{"compound": "trigonal Ta2Mo2CN3", "space_group": "P3m1", "system": "neutral vacant Mo site (next to 6 N), cell size N_atoms = 32", "method": "DFT (PBEsol)", "density of states within about 0.4 eV of the Fermi level [states/eV per atom]": 0.280}
{"compound": "rhombohedral InGa3As3Sb", "space_group": "R3m", "system": "neutral vacant In site, cell size N_atoms = 32", "method": "DFT (PBEsol)", "density of states within about 0.4 eV of the Fermi level [states/eV per atom]": 0.208}
{"compound": "Ti2NbRu6Al3", "space_group": "C2/m", "method": "MVS", "density of states within about 0.4 eV of the Fermi level [states/eV per atom]": 0.683}
{"compound": "orthorhombic Sr2Pt3AuGa4", "space_group": "C222", "system": "Si dopant on a Ga site (site 2 of 3), sublattice concentration 1/12", "method": "r2SCAN+SOC", "density of states within about 0.4 eV of the Fermi level [states/eV per atom]": 0.469}